| formula | symmetry | case | functional | workfunction [eV] |
|---|---|---|---|---|
| Fe3GaAl(10-11) surface | R-3m | - | DFT-r2SCAN | 4.3 |
| beta-V2N | P-31m | (11-21) surface | DFT-r2SCAN | 4.3 |
| hexagonal Ta2N(11-21) surface | P-31m | - | r²SCAN+rVV10 | 4.3 |
| Mg2AgAl(221) surface | Cmcm | - | DFT-r2SCAN | 3.9 |
| Mg6Cu2In(110) surface | Immm | - | DFT (LDA) | 4.0 |
| PrMg2Ni8Pd(10-14) surface | R-3m | - | DFT-r2SCAN | 4.0 |
| La3InN | Cmcm | (130) surface | DFT-r2SCAN | 2.7 |
| Ni5Sb(001) surface | I4/mmm | spin-unpolarized | r²SCAN+rVV10 | 5.0 |
| Ta2Nb2C3(001) surface | C2/m | - | DFT-r2SCAN | 3.4 |
| BaCo2P2(105) surface | I4/mmm | - | DFT-r2SCAN | 2.6 |
| LaNi4B(10-11) surface | P6/mmm | spin-unpolarized | DFT-r2SCAN | 3.4 |
| Zr8O2N3(221) surface | C2/m | - | DFT-r2SCAN | 3.6 |